Task: estimate the DFT (r2SCAN) result for amorphous Cu50Hf50 (remark: a learned potential made the glass; this method failed its lab check).
Answer: total thermal conductivity at 300 K 4.47 W/(m K), electronic thermal conductivity at 300 K 4.03 W/(m K) and vibrational thermal conductivity at 300 K 0.44 W/(m K)

Task: estimate the DFT (r2SCAN) result for amorphous La₀.₄₄Ca₀.₃Ti₀.₂₆ alloy (remark: a learned potential made the glass; the alloy has partly unmixed; this method failed its lab check).
Answer: total thermal conductivity at 300 K 4.03 W/(m K), electronic thermal conductivity at 300 K 3.79 W/(m K) and vibrational thermal conductivity at 300 K 0.23 W/(m K)

Task: estimate the DFT (r2SCAN) result for amorphous Zr₀.₇₈Si₀.₂₂ alloy (remark: a learned potential made the glass; this method failed its lab check).
Answer: total thermal conductivity at 300 K 4.66 W/(m K), electronic thermal conductivity at 300 K 4.13 W/(m K) and vibrational thermal conductivity at 300 K 0.53 W/(m K)

Task: estimate the DFT (r2SCAN) result for amorphous Zr₀.₅Pt₀.₃₅P₀.₁₅ alloy (remark: a learned potential made the glass; this method failed its lab check).
Answer: total thermal conductivity at 300 K 3.72 W/(m K), electronic thermal conductivity at 300 K 3.34 W/(m K) and vibrational thermal conductivity at 300 K 0.39 W/(m K)

Q: What does DFT (r2SCAN) give for amorphous Zr70B30 (remark: a learned potential made the glass; this method failed its lab check)?
A: The total thermal conductivity at 300 K is 4.55 W/(m K), the electronic thermal conductivity at 300 K is 3.98 W/(m K) and the vibrational thermal conductivity at 300 K is 0.57 W/(m K).

Q: What does DFT (r2SCAN) give for amorphous Ca70Ti20La10 (remark: a learned potential made the glass; the alloy has partly unmixed; some cells are partly ordered; this method failed its lab check)?
A: The total thermal conductivity at 300 K is 5.73 W/(m K), the electronic thermal conductivity at 300 K is 5.38 W/(m K) and the vibrational thermal conductivity at 300 K is 0.35 W/(m K).

Task: estimate the DFT (r2SCAN) result for amorphous Ca59Zr20Ti16P5 (remark: a learned potential made the glass; the alloy has partly unmixed; this method failed its lab check).
Answer: total thermal conductivity at 300 K 4.97 W/(m K), electronic thermal conductivity at 300 K 4.57 W/(m K) and vibrational thermal conductivity at 300 K 0.40 W/(m K)

Q: What does DFT (r2SCAN) give for amorphous Ni₀.₆₅Ti₀.₃₅ alloy (remark: a learned potential made the glass; some cells are partly ordered; this method failed its lab check)?
A: The total thermal conductivity at 300 K is 4.81 W/(m K), the electronic thermal conductivity at 300 K is 3.91 W/(m K) and the vibrational thermal conductivity at 300 K is 0.90 W/(m K).

Task: estimate the DFT (r2SCAN) result for amorphous tungsten-silicon-nitrogen (50 at.% W, 20 at.% Si and 30 at.% N) (remark: a learned potential made the glass; this method failed its lab check).
Answer: total thermal conductivity at 300 K 2.98 W/(m K), electronic thermal conductivity at 300 K 2.54 W/(m K) and vibrational thermal conductivity at 300 K 0.44 W/(m K)

Task: estimate the DFT (r2SCAN) result for amorphous Ti₀.₅₈Ca₀.₂₄La₀.₁₂W₀.₀₆ alloy (remark: a learned potential made the glass; the alloy has partly unmixed; this method failed its lab check).
Answer: total thermal conductivity at 300 K 4.06 W/(m K), electronic thermal conductivity at 300 K 3.64 W/(m K) and vibrational thermal conductivity at 300 K 0.42 W/(m K)

Task: estimate the DFT (r2SCAN) result for amorphous Ti₀.₇Zr₀.₂₂Cu₀.₀₈ alloy (remark: a learned potential made the glass; this method failed its lab check).
Answer: total thermal conductivity at 300 K 4.71 W/(m K), electronic thermal conductivity at 300 K 3.96 W/(m K) and vibrational thermal conductivity at 300 K 0.75 W/(m K)

Q: What does DFT (r2SCAN) give for amorphous Ta₀.₄₈Ti₀.₃₁Ni₀.₂₁ alloy (remark: a learned potential made the glass; this method failed its lab check)?
A: The total thermal conductivity at 300 K is 5.21 W/(m K), the electronic thermal conductivity at 300 K is 4.73 W/(m K) and the vibrational thermal conductivity at 300 K is 0.48 W/(m K).